First-principles data

Q: What does PBEsol+U give for Mg2TiSnO6 (magnesium titanium tin oxide) (R3)?
A: The calculated energy band gap is 3.33 eV.

Task: estimate the MACE-MPA-0 (machine-learned potential) result for Eu4SeS3 (Pm-3m).
Answer: Hill-averaged shear modulus G_H 34.46 GPa, VRH-averaged elastic modulus E 83.82 GPa, maximum phonon frequency at Γ (simulation cell) 197.9 cm^-1, alloy formation enthalpy from the Fm-3m parent compounds EuS and EuSe 20.37 meV atom⁻¹, Poisson's ratio ν_H in the Hill approximation 0.216 and longitudinal sound velocity v_l (polycrystalline) 3.907 km s⁻¹

Q: What does GW (G₀W₀@PBEsol) give for BaSrSnTiO6 (F-43m)?
A: The calculated energy band gap is 4.63 eV.

Task: estimate the PBEsol+D3(BJ) result for a substitutional Ag impurity at the Mg site (Ag(Mg)) (site 2 of 2) in Mg4GeSnO8 (P3m1) (site fraction 1/8).
Answer: total spin magnetic moment of the cell 1 μB and largest on-site spin moment 0.445 μB

When In2O3 (Ia-3) is measured, the electron affinity is 4.5 eV.
Task: estimate the PBEsol result for the (0001) surface of rhombohedral In2O3 (film thickness 12.1 Å).
Answer: conduction band minimum below the vacuum level 5.11 eV

Task: estimate the PBE result for NaTaO3 (sodium tantalum oxide) (R-3).
Answer: C44 23.52 GPa, Poisson's ratio ν_H in the Hill approximation 0.290, longitudinal sound velocity v_l (polycrystalline) 4.571 km s⁻¹, polycrystalline transverse sound velocity 2.484 km s⁻¹ and θ_D from the mean sound velocity 347.9 K

Task: estimate the PET-MAD-S 1.6 (machine-learned potential) result for Cd substituting for Au (5-fold site) in ThAu2Al2 (Cmme) (1 in 12).
Answer: energy of substitution 1.67 eV

Q: What does PBE give for a 2D slab of Hf4PtS8Se2?
A: The conduction band minimum below the vacuum level is 4.94 eV.

Task: estimate the LDA result for the (11-20) surface of Pb3Si5 (R3m) (6.4 Å film).
Answer: calculated energy band gap 0.00 eV

Q: What does r2SCAN+D3(BJ) give for a sheet of beta-GaS (P63/mmc) (2 layers) (remark: doubtful)?
A: The hole eff. mass (directional harmonic avg.) is 4.328 mₑ.

Q: What does r2SCAN+rVV10 give for a substitutional F impurity at the O site (F(O)) (site 2 of 2) in layered Li2MnO3 (site fraction 1/18)?
A: The total spin magnetic moment of the cell is 1 μB and the largest on-site spin moment is 3.161 μB.

Q: What does PBEsol give for a (11-20)-oriented film of intermetallic NiCu (parent-cubic {110} orientation, thickness of about 7 Å, with replacement of the outermost copper by ruthenium)?
A: The magnetic moment is 0.62 Bohr magnetons per atom.